Simulation summary

orthorhombic gadolinium orthoaluminate(001) surface (space group Imma), top layer half a plane of O, then O by r2SCAN => occupied surface-state level above the bulk VBM 0.40 eV, E<sub>CBM</sub> − E<sub>SS</sub> (lowest unoccupied surface state) 0.24 eV, azimuthally averaged tensile surface stress 3.3 N/m
orthorhombic bismuth aluminum oxide (Bi<sub>2</sub>Al<sub>4</sub>O<sub>9</sub>) (space group Pbam), point defect Cl<sub>O</sub>, site 2d at 0 0.5 0.5 by r²SCAN with HSE06 band edges (remark: further charges may be stable) => 0–0 transition energy for hole capture starting from charge state 0 3.69 eV, Franck–Condon shift for hole capture at charge 0 0.96 eV, average phonon energy ⟨ħω⟩ for hole trapping at a defect of charge 0 46 meV, lower limit on the Huang–Rhys factor for hole capture by a center of charge 0 21.1, crossing-point barrier for nonradiative multiphonon hole capture by the center in charge state 0 1.93 eV, E<sub>em</sub> (radiative h⁺ capture, initial charge 0) 2.72 eV
orthorhombic Sr<sub>2</sub>BN<sub>2</sub>F (space group Pnma), point defect V<sub>N</sub> (q = 0), site 4c at 0.32 0.25 0.73, N-rich by r2SCAN => formation energy 3.97 eV
trigonal SnB<sub>2</sub>O<sub>3</sub>F<sub>2</sub>(10-10) surface (space group P31m), top layer half a plane of SnO, then BF, from the bulk band edges by HSE06 => electron affinity 1.36 eV
monoclinic C<sub>12</sub>H<sub>10</sub>CdN<sub>2</sub>O<sub>8</sub> (space group P2/c), point defect S<sub>O</sub>, site 4g at 0.25 0.05 0.2 by HSE06 => transition level ε(+/0) measured from the VBM 0.04 eV, donor ionization energy (+/0) 3.49 eV
hexagonal lanthanum zinc germanide (La<sub>2</sub>Zn<sub>6</sub>Ge<sub>3</sub>) (space group P-62m), (11-21) face, top layer Zn, then Ge and, on the other side, top layer 4 Zn, then Zn by r2SCAN => γ<sub>avg</sub> 0.98 J/m^2, average of the principal surface stresses (mean of both faces, tension positive) 0.9 N/m
TiP-type zirconium monophosphide, In at infinite dilution by r2SCAN (remark: it replaces P; with a chemical potential of -2.41 eV for the replaced atom) => enthalpy of dissolution of the solute from its elemental form 0.78 eV
NiCr2S4 (space group C2/m) by r2SCAN => shortest Cr–S bond length 2.35 Å, shortest Ni–S bond length 2.37 Å
tetragonal BeAl<sub>2</sub>SiN<sub>4</sub> (space group I-42m), point defect V<sub>Al</sub> by r²SCAN with HSE06 band edges => transition level ε(2−/3−) measured from the VBM 3.71 eV, transition level ε(2−/3−) measured down from the CBM 0.98 eV
Co2MnGe (space group Fm-3m), (100) surface, ending in 2 Co over MnGe by r2SCAN => E<sub>vac</sub> − E<sub>F</sub> 4.19 eV
tetragonal Bi<sub>3</sub>O<sub>2</sub>Se<sub>3</sub> (space group I4/mmm) by r²SCAN+rVV10 => calculated electronic band gap of a single layer 0.75 eV, calculated smallest direct gap of the isolated layer 0.98 eV, calculated monolayer bandgap with SOC 0.33 eV
orthorhombic strontium palladium phosphide (Sr<sub>2</sub>Pd<sub>3</sub>P<sub>3</sub>) (space group Immm), (116) face, top layer 2 P, then Pd by r2SCAN => surface energy per unit area 0.79 J/m^2